Simulation summary

actinium tin ruthenium oxide (AcSnRuO6) (P-31c, no. 163) by r²SCAN with spin–orbit coupling → MCA constant 0.21 MJ/m³, E_MCA 0.17 meV per magnetic atom
Zr3CoP2 (P21/m) by DFT (r2SCAN) → DOS(E_F) 0.46 per eV per atom
ScMn3Si2 (P6/mmm) by r²SCAN with spin–orbit coupling → MCA constant 0.24 MJ/m³, E_MCA 0.045 meV per magnetic atom
SnBa2S3F2 (Pnma, no. 62), holes by HSE06 with spin–orbit coupling → thermoelectric power at 300 K and a carrier density of 1e+18 cm⁻³ 592 μV/K, thermoelectric power at 300 K and a carrier density of 1e+19 cm⁻³ 396 μV/K, thermoelectric power at 300 K and a carrier density of 1e+20 cm⁻³ 215 μV/K, thermoelectric power at 300 K and a carrier density of 1e+21 cm⁻³ 78 μV/K
zinc indium gallium oxide (Zn2InGaO5) (P63/mmc, no. 194), holes by r²SCAN with spin–orbit coupling → largest ratio of power factor to scattering time at 300 K 17 ×10¹⁰ W/(m K² s), largest ratio of power factor to scattering time at 600 K 35 ×10¹⁰ W/(m K² s), largest ratio of power factor to scattering time at 900 K 45 ×10¹⁰ W/(m K² s)
alpha-dysprosium by r²SCAN+D4 (remark: 4f moments left out) → site-resolved spin magnetic moment of Dy 0.34 μ_B [measured: ordered moment = 9.5 μB (hexagonal, for Dy, neutron diffraction)]
Y-Pd-Au compound Y3Pd2Au (P4/mmm, no. 123) by DFT (r2SCAN) → magnitude of the Au quadrupole coupling constant 5.74 MHz, maximum gold nuclear quadrupole resonance (NQR) frequency 2.87 MHz
Al3AuPtNiZr3 (P-6, no. 174) by DFT (r2SCAN) → magnitude of the Au quadrupole coupling constant 102 MHz, maximum gold nuclear quadrupole resonance (NQR) frequency 51.0 MHz
Ni-Pt-Au compound NiPt6Au (P4/mmm, no. 123) by r²SCAN with spin–orbit coupling → orbital contribution to the Ni magnetic moment with spins oriented along the c axis 0.032 μ_B, orbital contribution to the Ni magnetic moment with spins oriented along the a axis 0.025 μ_B
barium calcium bismuth oxide (Ba3CaBi2O9) (P-3m1, no. 164), holes by HSE06 with spin–orbit coupling → thermoelectric power at 600 K and a carrier density of 1e+18 cm⁻³ 828 μV/K, thermoelectric power at 600 K and a carrier density of 1e+19 cm⁻³ 630 μV/K, thermoelectric power at 600 K and a carrier density of 1e+20 cm⁻³ 432 μV/K, thermoelectric power at 600 K and a carrier density of 1e+21 cm⁻³ 237 μV/K
TbSF (P4/nmm, no. 129), S-on-F antisite defect (S_{F}) by hybrid DFT (HSE06) (remark: 4f levels left out) → (+/-) level relative to the valence band maximum 0.90 eV, (+/-) level's depth below the conduction band minimum 1.27 eV
In2Cu2Se3S (C2, no. 5) by DFT (r2SCAN) → one-dimensional r.m.s. amplitude of vibration of copper atoms at 298 K 0.136 Å, one-dimensional r.m.s. amplitude of vibration of indium atoms at 298 K 0.110 Å, one-dimensional r.m.s. amplitude of vibration of selenium atoms at 298 K 0.104 Å, one-dimensional r.m.s. amplitude of vibration of sulfur atoms at 298 K 0.104 Å
barium hexafluoroiridate(IV) (R-3, no. 148) by DFT (r2SCAN) → iridium electric field gradient (V_zz) -42.3 ×10²¹ V/m², Ir-site field-gradient asymmetry parameter 0.07
NiAu2Zn2 (C2/m) by DFT (r2SCAN) → gold electric field gradient (V_zz) -6.32 ×10²¹ V/m², Au-site field-gradient asymmetry parameter 0.18
CrFeRh (I4mm) by r²SCAN with spin–orbit coupling → orbital contribution to the Cr magnetic moment with spins oriented along the c axis -0.015 μ_B, orbital contribution to the Fe magnetic moment with spins oriented along the c axis 0.052 μ_B, orbital contribution to the Rh magnetic moment with spins oriented along the c axis 0.044 μ_B, Cr orbital moment for magnetization along the b axis -0.003 μ_B, Fe orbital moment for magnetization along the b axis 0.044 μ_B, Rh orbital moment for magnetization along the b axis 0.044 μ_B
La-Eu-Pt-Pb compound La2EuPt3Pb3 (Amm2, no. 38) by DFT (r2SCAN) → La-site field-gradient asymmetry parameter 0.19, Eu-site field-gradient asymmetry parameter 0.20
Ag2BaGeSe4 (I222, no. 23) by r²SCAN+rVV10 → rms vibrational amplitude of Ge in the a direction at 298 K 0.098 Å, rms vibrational amplitude of Ge in the b direction at 298 K 0.106 Å, root-mean-square displacement of germanium along the c axis at 298 K 0.110 Å, rms vibrational amplitude of Se in the a direction at 298 K 0.112 Å, rms vibrational amplitude of Se in the b direction at 298 K 0.116 Å, root-mean-square displacement of selenium along the c axis at 298 K 0.126 Å
barium lanthanum silver sulfide (BaLaAgS3) (Cmcm, no. 63) by r²SCAN+rVV10 and r²SCAN → hole effective mass including the polaron correction 1.5 m₀
KSn2 (P63/mmc) by DFT (r2SCAN) → energy above the ground-state hull 57 meV atom⁻¹
lanthanum zinc iridium oxide (La2ZnIrO6) (R-3, no. 148) by DFT (r2SCAN) → abs(m_spin) on Ir (SOC) 0.08 μ_B, net spin magnetisation including spin-orbit coupling 0.17 μB per formula unit
α-quartz silica, F on the O site paired with N on the O site (F_{O}–N_{O}) by DFT (r2SCAN) (remark: F_O–N_O(+1) is lower with its parts further apart) → pairing energy (> 0 is attractive) for (F_{O}-N_{O})^{•} formed from F_{O}^{•} + N_{O}^{×} 0.09 eV
Cd4Te3Se (Pmm2, no. 25) by r²SCAN+rVV10 → one-dimensional r.m.s. amplitude of vibration of cadmium atoms at 298 K 0.160 Å, one-dimensional r.m.s. amplitude of vibration of tellurium atoms at 298 K 0.139 Å, one-dimensional r.m.s. amplitude of vibration of selenium atoms at 298 K 0.135 Å
V3CrFe2 (P4/mmm) by r²SCAN with spin–orbit coupling → orbital contribution to the Cr magnetic moment with spins oriented along the c axis -0.006 μ_B, orbital contribution to the Fe magnetic moment with spins oriented along the c axis 0.042 μ_B, orbital contribution to the Cr magnetic moment with spins oriented along the a axis -0.005 μ_B, orbital contribution to the Fe magnetic moment with spins oriented along the a axis 0.041 μ_B
Sn2Sb2Te4S (P-3m1, no. 164) by HSE06 with spin–orbit coupling → undoped electrical conductivity over relaxation time along the c axis at 900 K 0.81 ×10¹⁸ per Ω m s
hafnium zirconium oxide (Hf3ZrO8) (I-42m, no. 121), Nb on the Zr site (Nb_{Zr}) by r²SCAN with HSE06 band edges → ΔE_b (classical, nonradiative hole capture, q = 0) 2.49 eV
Cr3Ni4Rh4 (Immm) by DFT (r2SCAN) → mean atoms-in-molecules (AIM) charge on Cr 0.87 e, mean atoms-in-molecules (AIM) charge on Ni -0.06 e, mean atoms-in-molecules (AIM) charge on Rh -0.59 e
Ba-Sr-Zn compound BaSr2Zn (P4mm, no. 99) by DFT (r2SCAN) → plasma energy 2.57 eV, Fermi-surface rms average of v_F 4.06 ×10⁵ m/s, bulk resistivity × electron mean free path 31.8 ×10⁻¹⁶ Ω m², lowest Drude plasma frequency 2.21 eV, max. plasma freq. 2.73 eV, ρ × λ (best axis) 28.1 ×10⁻¹⁶ Ω m²
magnesium iridium boride (MgIr4B4) (P42/n, no. 86) by DFT (r2SCAN) → magnitude of the Ir quadrupole coupling constant 350 MHz, maximum iridium nuclear quadrupole resonance (NQR) frequency 178 MHz
scandium vanadate (Cmcm, no. 63), Si on the vanadium site (Si_{V}), under the most favorable growth conditions for the defect by r²SCAN with HSE06 band edges (remark: further charges may be stable) → defect formation energy with E_F halfway between the VBM and CBM 1.40 eV
titanite-type CaGe2O5 (C2/c), Sb on Ge's site, site 4a at 0 0 0, in the growth that favours it most by r²SCAN with HSE06 band edges → formation energy E_f of the defect with charge +1 for a Fermi level at the top of the valence band -2.65 eV, formation energy E_f of the defect with charge -1 for a Fermi level at the top of the valence band 5.69 eV
cesium rubidium oxide (CsRb2O) (C2/c, no. 15) by r²SCAN+rVV10 → theoretical band-gap energy 0.28 eV
Ti-Fe-Ir compound Ti5Fe4Ir (P4/mmm, no. 123), 193Ir Mössbauer spectrum by DFT (r2SCAN) → electric quadrupole splitting at the iridium nucleus -0.73 mm/s, iridium electric field gradient (V_zz) -4.74 ×10²¹ V/m², Ir-site field-gradient asymmetry parameter 0.00